{"compound": "monoclinic Pt-Cu compound PtCu5", "space_group": "C2/m", "system": "(100)-oriented surface, 10.5 Å thick", "method": "r2SCAN", "theoretical band gap [eV]": 0.00}
{"compound": "rhombohedral RbCsO6Cl2", "space_group": "R3m", "system": "selenium on the chlorine site (site 2 of 2), substituted fraction x = 1/6", "method": "PBE", "total spin magnetic moment of the cell [μB]": 1.002, "maximum local spin moment [μB]": 0.198}
{"compound": "trigonal ordered Ge2.5Si0.5C", "space_group": "P3m1", "system": "(11-20)-oriented surface, 5.4 Å thick", "method": "PBEsol", "theoretical band gap [eV]": 0.00}
{"compound": "monoclinic In2Ga2AlAs5 (indium gallium aluminum arsenide)", "space_group": "Cm", "method": "r2SCAN", "lattice parameter a [Å]": 13.68, "lattice parameter b [Å]": 4.125, "unit-cell parameter c [Å]": 10.14}
{"compound": "beta-Ge3N4", "space_group": "P63/m", "system": "C substituting for N (site 1 of 2), 1 in 16", "method": "HSE06@PBE", "remark": "doubtful", "theoretical largest spacing between adjacent energy levels near the Fermi level [eV]": 2.055}
{"compound": "trigonal ordered Ga0.5Al0.5N", "space_group": "P3m1", "system": "(11-20)-oriented surface, 7.9 Å thick", "method": "r2SCAN", "remark": "doubtful: it includes the strain energy of another functional's geometry", "γ_surf [J m-2]": 2.27}
{"compound": "half-Heusler NiScSb", "space_group": "F-43m", "system": "neutral scandium-on-nickel antisite defect, 24 atoms per supercell", "method": "PBEsol", "average displacement of first-nearest-neighbor atoms away from the defect site [Å]": 0.163, "largest atomic shift in the host crystal [Å]": 0.259}
{"compound": "TiO2 (titanium oxide)", "system": "thin (110)-oriented layer, approximately 8 Å thick", "method": "RPBE", "ionisation energy [eV]": 6.52}
{"compound": "orthorhombic ordered W0.5Mo0.5", "space_group": "Pmmm", "system": "zirconium on the tungsten site (next to 4 Mo and 4 W), 25% Zr doping", "method": "SCAN", "mean density of states in a window of roughly ±0.4 eV centred on EF [states/eV per atom]": 0.482}
{"compound": "Na-Bi compound NaBi", "system": "thin (110)-oriented layer, thickness ≈ 14 Å, indexed as {100} in the underlying cubic cell, Li substituted for the outermost Na", "method": "PBEsol", "mean distance to the closest neighbouring atom [Å]": 3.183, "vertical distance between the top and bottom atoms [Å]": 11.78, "distance from a substituent to the closest unsubstituted atom of the slab [Å]": 3.075}
{"compound": "rock-salt HfN", "space_group": "Fm-3m", "method": "PET-MAD-S 1.6 (machine-learned potential)", "polycrystalline P-wave velocity [km s⁻¹]": 5.432, "polycrystalline transverse sound velocity [km s⁻¹]": 3.079, "elastic Debye temperature θD [K]": 450.0, "measured": "Debye temperature 291 K (NaCl type, 298 K, diffraction, X-ray Debye-Waller factors)"}
{"compound": "cubic PdSe2 (palladium selenide)", "space_group": "Pa-3", "system": "neutral selenium-on-palladium antisite defect, 24 atoms per supercell", "method": "PBEsol", "mean density of states in a window of roughly ±0.4 eV centred on EF [states/eV per atom]": 0.542}